DFT results

Within LDA, BiSb2Te3 (P-3m1) is found to have an average surface energy γ_avg of the Wulff particle of 0.286 J/m2, a percentage area of the main crystallographic form in the equilibrium habit of 56 %, a particle flatness (Wulff model) of 2.69, an equilibrium crystal shape (ECS) elongation of 1, an equilibrium crystal shape (ECS) sphericity Ψ of 0.76 and a formation energy of a 5 nm nanoparticle of -0.046 eV/atom.

Hf2ZrN2 (P-3c1) was studied in r²SCAN, where its average surface energy γ_avg of the Wulff particle equals 2.104 J/m2, its percentage area of the main crystallographic form in the equilibrium habit equals 63 %, its particle flatness (Wulff model) equals 1, its equilibrium crystal shape (ECS) elongation equals 1.15, its equilibrium crystal shape (ECS) sphericity Ψ equals 0.94 and its formation energy of a 5 nm nanoparticle equals -1.327 eV/atom.

Within r²SCAN, Hf3SnN (Cmcm) is found to have an average surface energy γ_avg of the Wulff particle of 1.63 J/m2, a percentage area of the main crystallographic form in the equilibrium habit of 41.1 %, a particle flatness (Wulff model) of 1.02, an equilibrium crystal shape (ECS) elongation of 1.2, an equilibrium crystal shape (ECS) sphericity Ψ of 0.93 and a formation energy of a 5 nm nanoparticle of -0.777 eV/atom.

Zr2Ni7 (C2/m) was studied in r²SCAN, where its average surface energy γ_avg of the Wulff particle equals 2.387 J/m2, its percentage area of the main crystallographic form in the equilibrium habit equals 15 %, its particle flatness (Wulff model) equals 1, its equilibrium crystal shape (ECS) elongation equals 1.05, its equilibrium crystal shape (ECS) sphericity Ψ equals 0.96 and its formation energy of a 5 nm nanoparticle equals -0.168 eV/atom.